Calculated properties

We ran SCAN on TaNbCN [P3m1] (+2.4% axial strain in the [0001] direction) and found that its density of states N(E) averaged over approximately E_F ± 0.2 eV is 0.513 states/eV per atom and its average Fermi velocity is 3.804 10⁵ m/s. When a sheet of HfNbSe4 is calculated with DFT (PBE), the density of states N(E) averaged over approximately E_F ± 0.2 eV is 0.413 states/eV per atom. When a sheet of VOCl (+2% biaxial strain in its plane) is calculated with DFT (PBEsol), the density of states N(E) averaged over approximately E_F ± 0.2 eV is 0.765 states/eV per atom, the spin polarisation near the Fermi level is 99.63 %, the largest local spin magnetic moment μ_spin is 1.854 μB, the strain-induced change in total energy is 7.729 meV/atom and the mean in-plane 2D stress (positive = tensile) is 3.118 N/m. We ran DFT (PBEsol) on Pt2Pd2GeSi3 [Pm] (-3% biaxial strain in the (001) plane) and found that its density of states N(E) averaged over approximately E_F ± 0.2 eV is 0.282 states/eV per atom. We ran DFT (PBEsol) on CoAl2 [Cmcm] and found that its density of states N(E) averaged over approximately E_F ± 0.2 eV is 0.481 states/eV per atom, its isotropic shear modulus μ (Hill approximation) is 60.56 GPa, its VRH Young's modulus is 159.9 GPa, its orientationally averaged unscreened plasma frequency is 4.287 eV, its ⟨ρλ⟩ (orientational average) is 12.77 10⁻¹⁶ Ω m² and its Voigt-Reuss-Hill Poisson ratio ν_VRH is 0.320. We ran r2SCAN meta-GGA on Hf4CN3 [I4/mmm] (external pressure of 8 GPa) and found that its density of states N(E) averaged over approximately E_F ± 0.2 eV is 0.238 states/eV per atom. We ran DFT (PBE) on Ti3Al5 [Pmmm] and found that its density of states N(E) averaged over approximately E_F ± 0.2 eV is 0.582 states/eV per atom. We ran r2SCAN meta-GGA on C15 ScAl2 [Fd-3m] (at 6 GPa) and found that its density of states N(E) averaged over approximately E_F ± 0.2 eV is 0.540 states/eV per atom. We ran DFT (PBEsol) on ordered Hf0.8Ti0.2B [Immm] and found that its density of states N(E) averaged over approximately E_F ± 0.2 eV is 0.555 states/eV per atom. We ran revTPSS on TaBGe2 [R3m] and found that its density of states N(E) averaged over approximately E_F ± 0.2 eV is 0.750 states/eV per atom and its average Fermi velocity is 5.293 10⁵ m/s. When ordered Hf0.4Zr0.6C [R-3m] (in the unit cell of Hf2Ta3C5) is calculated with r2SCAN meta-GGA, the density of states N(E) averaged over approximately E_F ± 0.2 eV is 0.124 states/eV per atom. We ran DFT (PBE) on Y2Ni3AsCl [R3m] and found that its density of states N(E) averaged over approximately E_F ± 0.2 eV is 0.582 states/eV per atom.